{"compound": "BaAlSiH", "space_group": "P3m1, No. 156", "method": "r²SCAN", "absolute value of the nuclear quadrupole coupling constant of hydrogen [MHz]": 0.034, "highest nuclear quadrupole resonance frequency of hydrogen [MHz]": 0.026}
{"compound": "CsYP2O7", "space_group": "P21/c", "method": "r²SCAN", "shortest P–O bond length [Å]": 1.51, "shortest Y–O bond length [Å]": 2.21, "shortest Cs–O bond length [Å]": 3.09}
{"compound": "Mg3PdAl3Si2", "space_group": "P-62m, No. 189", "method": "r²SCAN", "interband imaginary permittivity ε″ at 0.5 eV": 8.2, "interband imaginary permittivity ε″ at 0.75 eV": 17, "interband imaginary permittivity ε″ at 1 eV": 13, "interband imaginary permittivity ε″ at 1.25 eV": 27, "interband imaginary permittivity ε″ at 1.5 eV": 33, "interband imaginary permittivity ε″ at 2 eV": 34}
{"compound": "Pb2LuAl3O8", "space_group": "Pn-3m, No. 224", "method": "r²SCAN", "bulk-to-shear modulus ratio": 2.08, "longitudinal acoustic velocity [km s⁻¹]": 5.31, "shear wave velocity [km s⁻¹]": 2.87, "average acoustic velocity [km s⁻¹]": 3.21, "θD [K]": 389, "minimum phonon thermal conductivity [W/m-K]": 1.0}
{"compound": "Pd3AgAu3", "space_group": "P63/m", "method": "r²SCAN", "colour parameter L*": 81, "a* (CIELAB colour)": 0.00, "b*": 4, "CIELAB chroma C*": 4}
{"compound": "MnAu3Zn4", "space_group": "I4/mmm", "method": "r²SCAN", "interband imaginary permittivity ε″ at 0.5 eV": 41, "interband imaginary permittivity ε″ at 0.75 eV": 23, "interband imaginary permittivity ε″ at 1 eV": 19, "interband imaginary permittivity ε″ at 1.25 eV": 18, "interband imaginary permittivity ε″ at 1.5 eV": 21, "interband imaginary permittivity ε″ at 2 eV": 17}
{"compound": "AsS2", "space_group": "C2/m, No. 12", "method": "r2SCAN+rVV10 shifted to the HSE06 gap", "static index of refraction (electronic only)": 3.47, "electronic part of the relative permittivity (εel)": 12.1, "real refractive index (589 nm)": 4.52, "Δn(λ → ∞)": 0.995, "double refraction for 589 nm light": 2.218, "optical absorption edge at 1 μm⁻¹ (direct transitions only) [eV]": 1.98}
{"compound": "C2H12F5N6Sb", "space_group": "C2/m, No. 12", "method": "r2SCAN+rVV10 shifted to the HSE06 gap", "principal refractive index at 589 nm (axis inclined 56° to c)": 1.51, "RI at 589 nm (vibration direction 21° from a)": 1.57, "index of refraction for b-polarized light (589 nm)": 1.61}